Computed values

Task: estimate the HSE06 result for InGa3N2As2 (11-20) (space group P3m1, trigonal) (7.2 Å slab).
Answer: CBM depth below vacuum 4.0 eV

Task: estimate the LDA result for a sheet of IrSF (remark: doubtful).
Answer: CBM depth below vacuum 4.1 eV

Task: estimate the rSCAN result for PbCdSe2 (10-10) (space group P6_3mc, hexagonal) (7.3 Å slab).
Answer: CBM depth below vacuum 3.8 eV

Task: estimate the r²SCAN+D3(BJ)-ATM result for La2Zr2O5Te2 (101) (space group I4/mmm, tetragonal) (4.1 Å slab).
Answer: CBM depth below vacuum 3.0 eV

Task: estimate the HSE06 result for In4AlAs2Sb3 (100) (space group Imm2, orthorhombic) (6.6 Å slab).
Answer: CBM depth below vacuum 4.4 eV

Task: estimate the r2SCAN result for a (010) film of MgTe (~14 Å thick, outermost Te replaced by Se).
Answer: CBM depth below vacuum 3.2 eV

Task: estimate the HISS result for a Ge-for-Sb substitution (5-fold site) in a sheet of InSb2S4F (1 in every 8 substituted) (remark: doubtful).
Answer: CBM depth below vacuum 4.6 eV

Task: estimate the optB86b-vdW result for a sheet of Pd3V2S8.
Answer: CBM depth below vacuum 5.2 eV

Task: estimate the r²SCAN+D3(BJ) result for a sheet of HgBr2 (space group P-3m1, trigonal) (2-layer slab).
Answer: CBM depth below vacuum 5.0 eV

Q: What does HISS give for the (10-10) surface of Sr2MgS3 (space group P-3m1) (7.0 Å film)?
A: The CBM depth below vacuum is 2.3 eV.

Q: What does PBEsol give for Nd2O2S (10-11) (space group P-3m1, trigonal) (6.0 Å slab)?
A: The CBM depth below vacuum is 1.7 eV.

Q: What does PBEsol give for the (100) surface of AgZnPO4 (space group I-4) (5.1 Å film)?
A: The CBM depth below vacuum is 4.6 eV.